| compound | space group | functional | result |
|---|---|---|---|
| orthorhombic rubidium beryllium manganese sulfide RbBeMnS3 | Cmcm | r2SCAN with spin–orbit coupling | magnetocrystalline anisotropy K 0.28 MJ/m³; E_MCA 0.22 meV per magnetic atom |
| monoclinic AgPdS2O8 | C2/m | r2SCAN | largest sphere-integrated spin magnetic moment 0.68 μ_B |
| rhombohedral silver ruthenium chloride AgRuCl6 | R-3 | r2SCAN | average atomic basin volume of silver from Bader analysis 18.2 Å3; average atomic basin volume of ruthenium from Bader analysis 12.1 Å3; average atomic basin volume of chlorine from Bader analysis 26.0 Å3 |
| monoclinic C14H15BrN2O2 | C2 | r2SCAN with spin–orbit coupling | energy separation of the spin-split valence bands 0.00 meV; conduction band spin-splitting energy 0.00 meV |